We ran DFT (r2SCAN) on orthorhombic YHf2F11 (Ibam, No. 72) and found that its electrons per atom (filled shells, Y 4d) is 0.9, its band centre from the valence band top (filled shells, Y 4d) is -2.41 eV, its electrons per atom (filled shells, Hf 5d) is 1.4, its band centre from the valence band top (filled shells, Hf 5d) is -2.92 eV, its electrons per atom (filled shells, F 2p) is 5.6 and its band centre from the valence band top (filled shells, F 2p) is -1.61 eV. When tetragonal CsW2O6 (I4_1/amd, No. 141) is calculated with r2SCAN+U, the magnetisation is 0.084 T and the spin polarisation at Fermi level is 100 %. We ran r2SCAN+SOC on monoclinic Ba9Ca3Mo4N16 (P2_1, No. 4) and found that its valence spin splitting is 0.00 meV and its conduction spin splitting is 0.00 meV. When orthorhombic ScPt2Sn (Pmmn, No. 59) is calculated with DFT (r2SCAN), the states at the Fermi level per eV per atom of its element (Sc 3d) is 0.61, the states at the Fermi level per eV per atom of its element (Pt 5d) is 0.33, the states at the Fermi level per eV per atom of its element (Sn 5s) is 0.057 and the states at the Fermi level per eV per atom of its element (Sn 5p) is 0.45. When monoclinic Na2YSbTe4 (P2/m, No. 10) is calculated with r2SCAN+rVV10, the electron effective mass is 0.24 m_e. We ran r2SCAN+rVV10 on monoclinic Na2MnSnS4 (C2, No. 5) and found that its nearest neighbours (Mn–S) is 2.41 Å, its nearest neighbours (Sn–S) is 2.41 Å and its nearest neighbours (Na–S) is 2.73 Å. When cubic CaLa3Pd4 (Im-3m, No. 229) is calculated with DFT (r2SCAN), the volume is 23.9 Å³/atom. We ran r2SCAN+rVV10 shifted to the HSE06 gap on monoclinic InSbI4 (C2/m, No. 12) and found that its theoretical onset above band gap is 0.32 eV, its onset of direct absorption at 10 per μm is 2.72 eV, its direct absorption at 589 nm is 5.3 per μm and its efficiency of an ideal solar cell 0.5 μm thick by direct absorption is 22.8 %. When triclinic La10Os2I15 (P-1, No. 2) is calculated with r2SCAN+rVV10, the volume is 40.5 Å³/atom. When monoclinic Rb3LiPu2O6 (C2/m, No. 12) is calculated with r2SCAN+U, the formation energy is -2.56 eV/atom. When CoPtZnAl (F-43m) is calculated with DFT (r2SCAN), the mean Bader basin volume (Co) is 13.4 Å³, the mean Bader basin volume (Pt) is 23.2 Å³, the mean Bader basin volume (Zn) is 10.5 Å³ and the mean Bader basin volume (Al) is 5.4 Å³. When tetragonal Ti5NbIr2 (P-4m2, No. 115) is calculated with DFT (r2SCAN), the theoretical band gap is 0.00 eV.